With r2SCAN, we obtain for Mg substituting for Ti (8-fold site) in Ti5NiSb3 [P63/mcm] (1 in 20) a substitution energy of 1.29 eV. With HSE06, we obtain for Ag(Mg) in inverse spinel magnesium indium oxide [Imma] (sublattice concentration 1/4) (remark: doubtful: it includes the strain energy of another functional's geometry) a substitution energy of 6.60 eV. With r2SCAN, we obtain for Zn(Ag) (site 4 of 4) in HgAg4Ge2S7 [Cc] (sublattice concentration 1/8) a substitution energy of -0.21 eV. With PBEsol, we obtain for Cd(In) in InCuBrI3 [P1] (sublattice concentration 1/5) a substitution energy of 0.58 eV. Calculations on Hf(Sc) in InCuSc [P6_3/mmc] (sublattice concentration 1/12) with HSE06 yield a substitution energy of 0.78 eV. Calculations on Ga(Zn) in Zn4RuSc2 [P4/nmm] (sublattice concentration 1/16) with r2SCAN yield a substitution energy of -0.37 eV. With r2SCAN, we obtain for Sb(W) in Al5W [P6_322] (sublattice concentration 1/8) a substitution energy of 4.29 eV. Calculations on Na(Al) (site 1 of 2) in strontium dialuminate [C2/c] (sublattice concentration 1/8) with r2SCAN yield a substitution energy of 8.47 eV. Calculations on N(O) (next to 2 Ag) in AgBa2O3 [Immm] (sublattice concentration 1/15) with MACE-MPA-0 (machine-learned potential) yield a substitution energy of 4.15 eV. Calculations on Pt(S) (site 2 of 3) in Cu2C3S3 [P-1] (sublattice concentration 1/12) with r2SCAN+SOC (remark: doubtful: it includes the strain energy of another functional's geometry) yield a substitution energy of 2.26 eV. With vdW-DF-cx, we obtain for Lu(Sc) in AlAuScLi [F-43m] (sublattice concentration 1/8) (remark: doubtful: it includes the strain energy of another functional's geometry) a substitution energy of 0.26 eV. Calculations on Cu(Ni) in L12 SnNi3 (sublattice concentration 1/24) with WC (remark: doubtful: it includes the strain energy of another functional's geometry) yield a substitution energy of 0.14 eV. With PBEsol, we obtain for Cr(Au) in β-AuTi3 [Pm-3n] (sublattice concentration 1/8) a substitution energy of 2.18 eV. Calculations on Be(Al) in C11b AlCr2 [I4/mmm] (sublattice concentration 1/9) with LAK (remark: doubtful: it includes the strain energy of another functional's geometry) yield a substitution energy of 1.01 eV. With MACE-MPA-0 (machine-learned potential), we obtain for Hf(V) in Zn7V [Fm-3m] (sublattice concentration 1/4) a substitution energy of -0.26 eV. With r2SCAN+rVV10, we obtain for Li substituting for Cu (next to 2 Ag and 10 Cu) in NiAg2Cu5 [Pmmm] (1 in 20) a substitution energy of -0.19 eV.